First-principles data

amorphous oxide of In and Ga in the atomic ratio 2:1, nearest metal to an H on metal at an O vacancy holding one H (charge -1; with two electrons trapped on metals) by HSE06 on r2SCAN geometries (remark: such values missed their lab check, which had only other elements; a learned potential made the glass; most sites may ionize in a larger cell; some sites include a lasting rearrangement of the glass; most sites are probably less stable than at charge +1) -> mean absolute nuclear quadrupole coupling constant C_Q of indium-115 across 8 sites where that atom is indium 245 MHz, smallest ¹¹⁵In NMR quadrupolar coupling magnitude C_Q among 8 sites where the atom in question is indium 82 MHz, ¹¹⁵In C_Q magnitude (max. of 8 In sites) 459 MHz, standard deviation (1σ) of the magnitude of the ¹¹⁵In quadrupolar coupling constant C_Q over 8 In sites 106 MHz
amorphous oxide with a metal composition of In:Ga:Zn = 2:3:1, nearest metal to an H on metal at interstitial H (charge -1) by HSE06 on r2SCAN geometries (remark: such values missed their lab check, which had only other elements; a learned potential made the glass; some sites aren't minima in HSE06; some sites include a lasting rearrangement of the glass; most sites probably have a lower form) -> mean absolute nuclear quadrupole coupling constant C_Q of indium-115 across 11 sites where that atom is indium 287 MHz, smallest ¹¹⁵In NMR quadrupolar coupling magnitude C_Q among 11 sites where the atom in question is indium 132 MHz, ¹¹⁵In C_Q magnitude (max. of 11 In sites) 429 MHz, standard deviation (1σ) of the magnitude of the ¹¹⁵In quadrupolar coupling constant C_Q over 11 In sites 91 MHz, site-averaged ¹¹⁵In quadrupolar coupling magnitude abs(C_Q) over 5 sites bonded to 4 O and 1 H 302 MHz, site-averaged ¹¹⁵In quadrupolar coupling magnitude abs(C_Q) over 6 sites bonded to 5 O and 1 H 275 MHz
amorphous oxide with a metal composition of In:Ga:Zn = 3:2:1, nearest metal to an H on metal at an O vacancy holding two H (charge 0) by LAK on r2SCAN geometries (remark: such values missed their lab check, which had only other elements; a learned potential made the glass) -> mean absolute nuclear quadrupole coupling constant C_Q of indium-115 across 6 sites where that atom is indium 293 MHz, smallest ¹¹⁵In NMR quadrupolar coupling magnitude C_Q among 6 sites where the atom in question is indium 103 MHz, ¹¹⁵In C_Q magnitude (max. of 6 In sites) 438 MHz, standard deviation (1σ) of the magnitude of the ¹¹⁵In quadrupolar coupling constant C_Q over 6 In sites 132 MHz